Calculated properties

* Nb₃VC₃Si (P3m1), under uniaxial strain of -2% in the [11̄00] direction: r²SCAN density of states within about 0.4 eV of the Fermi energy 0.478 states/eV per atom, energy relative to the unstrained structure 4.338 meV atom⁻¹, uniaxial stress (+ tensile, − compressive) -5.854 GPa
* TaV₃O₈ (Cmmm), -1.6% equibiaxial strain in (100): GGA-PBE (remark: doubtful: the average over energy may be far from the value at the Fermi level itself, and can even change the other way) density of states within about 0.4 eV of the Fermi energy 0.377 states/eV per atom, spin polarization near the Fermi level 91.78 %
* HfZr₂N₃ (P2/m), +1.5% equibiaxial strain in (001): GGA-PBE density of states within about 0.4 eV of the Fermi energy 0.332 states/eV per atom, energy relative to the unstrained structure 7.217 meV atom⁻¹, mean in-plane normal stress in the tension-positive convention 6.243 GPa
* RuCo₂NiSi₈ (Pmmm): GGA-PBE density of states within about 0.4 eV of the Fermi energy 0.345 states/eV per atom
* Al₃B₃N₅P (Amm2): r2SCAN+D3(BJ) density of states within about 0.4 eV of the Fermi energy 0.088 states/eV per atom
* Fe (I4/mmm), -1% biaxial strain in the (100) plane: GGA-PBEsol density of states within about 0.4 eV of the Fermi energy 1.291 states/eV per atom, maximum spin magnetic moment on a single atom 1.397 Bohr magnetons [experiment: unstrained Fe (γ (fcc)): ordered moment 0.7 μB (for Fe, precipitates in fcc copper, 1.5-4.6 K, neutron diffraction)]
* HfSn₃Te₈ (P2/m): PBE+D3(BJ) density of states within about 0.4 eV of the Fermi energy 0.536 states/eV per atom
* MnFePd (I4mm), at the lattice parameters of MnFeNi: vdW-DF-cx density of states within about 0.4 eV of the Fermi energy 1.181 states/eV per atom, maximum spin magnetic moment on a single atom 1.214 Bohr magnetons
* W₂TiVO₈ (Immm), +2.4% biaxial (001) strain at constant perpendicular cell length: LDA+U (remark: not the ground state) density of states within about 0.4 eV of the Fermi energy 0.270 states/eV per atom, spin polarization near the Fermi level 5.50 %, maximum spin magnetic moment on a single atom 2.012 Bohr magnetons
* Al₄ZrC₄ (P3̄m1), pressurized to 8 GPa: r²SCAN density of states within about 0.4 eV of the Fermi energy 0.106 states/eV per atom
* Ti4Ta3VC8 (C2/m), -2.4% uniaxial strain along [001]: LDA (remark: doubtful: the average over energy may be far from the value at the Fermi level itself, and can even change the other way) density of states within about 0.4 eV of the Fermi energy 0.338 states/eV per atom
* ordered Ta₀.₂₅Nb₀.₇₅S₂ (P2/m), +1.5% equibiaxial strain in (001): GFN1-xTB (tight binding) (remark: doubtful: this method may have relaxed the cell to another structure than the given one) density of states within about 0.4 eV of the Fermi energy 1.187 states/eV per atom, energy relative to the unstrained structure 3.832 meV atom⁻¹, mean in-plane normal stress in the tension-positive convention 2.253 GPa
* Pd₃Ni₄Ge₄Si (I4mm), +2% equibiaxial strain in (001): GGA-PBEsol density of states within about 0.4 eV of the Fermi energy 0.433 states/eV per atom, energy relative to the unstrained structure 7.370 meV atom⁻¹, mean in-plane normal stress in the tension-positive convention 4.297 GPa
* Ba2LaCu3O7 (Pmmm), +1% biaxial strain in the (001) plane: WC density of states within about 0.4 eV of the Fermi energy 0.514 states/eV per atom
* LiNbS₂ (P3m1): GGA-PBEsol density of states within about 0.4 eV of the Fermi energy 0.335 states/eV per atom, energy relative to the P63/mmc ordering 222.1 meV atom⁻¹
* Ag2S (P43212): GGA-PBEsol density of states within about 0.4 eV of the Fermi energy 0.173 states/eV per atom, max. Γ phonon freq. (computed cell) 279.6 cm-1
* V₃Ti₃Al₂C₄ (P3m1), +1.5% shear deformation between [0001] and [11̄00]: TPSS density of states within about 0.4 eV of the Fermi energy 0.437 states/eV per atom
* HfZr3Mo2N6 (P-3m1): GGA-PBEsol density of states within about 0.4 eV of the Fermi energy 0.418 states/eV per atom
* HfV₄C₃ (P6₃/mmc), pressurized to 5 GPa: rSCAN density of states within about 0.4 eV of the Fermi energy 0.644 states/eV per atom
* CuGaSi (P-43m): GGA-PBE density of states within about 0.4 eV of the Fermi energy 0.280 states/eV per atom
* Mo₃VSe₈ (Pmm2), +3% shear deformation between [001] and [010]: GFN1-xTB (tight binding) (remark: doubtful: it relaxed to a cell whose proportions differ from the given one's by over 8%) density of states within about 0.4 eV of the Fermi energy 0.529 states/eV per atom, energy relative to the unstrained structure -0.071 meV atom⁻¹, tangential stress -0.027 GPa
* W₂MoReSe₈ (P3m1): PBE+D3(BJ) density of states within about 0.4 eV of the Fermi energy 0.252 states/eV per atom, spin polarization near the Fermi level 7.31 %, maximum spin magnetic moment on a single atom 0.168 Bohr magnetons
* Fe₂PtNi₉ (P4/mmm), +3% equibiaxial strain in (001): GGA-PBE density of states within about 0.4 eV of the Fermi energy 1.067 states/eV per atom, spin polarization near the Fermi level -53.10 %, maximum spin magnetic moment on a single atom 2.845 Bohr magnetons
* TiNb₂Mo₃N₆ (P3m1): GGA-PBEsol density of states within about 0.4 eV of the Fermi energy 0.414 states/eV per atom
* La3TiBi2O9 (Cmmm): LAK density of states within about 0.4 eV of the Fermi energy 0.473 states/eV per atom
* HfV2TiSi8 (Cm), +0.5% biaxial strain in the (001) plane: r²SCAN density of states within about 0.4 eV of the Fermi energy 0.422 states/eV per atom, energy relative to the unstrained structure 0.522 meV atom⁻¹, mean in-plane normal stress in the tension-positive convention 1.165 GPa
* Si₈GeCSn₆ (Cm): GGA-PBE density of states within about 0.4 eV of the Fermi energy 0.214 states/eV per atom
* Ta₃V₃B₈ (Cm), -1.2% equibiaxial strain in (001): GGA-PBEsol density of states within about 0.4 eV of the Fermi energy 0.343 states/eV per atom, energy relative to the unstrained structure 5.675 meV atom⁻¹, mean in-plane normal stress in the tension-positive convention -8.093 GPa
* NbW₃Se₅Te₃ (Cm), +3% equibiaxial strain in (100): r2SCAN+rVV10 (remark: doubtful) density of states within about 0.4 eV of the Fermi energy 0.267 states/eV per atom
* Hf₅CuSn₃ (P6₃/mcm), pressurized to 8 GPa: GGA-PBE density of states within about 0.4 eV of the Fermi energy 0.661 states/eV per atom
* Zr₈N₅ (P4̄m2): r²SCAN density of states within about 0.4 eV of the Fermi energy 0.470 states/eV per atom
* ZrMoCS (P3m1), P3m1 site ordering, fraction of unlike pairs = 50%: r²SCAN density of states within about 0.4 eV of the Fermi energy 0.482 states/eV per atom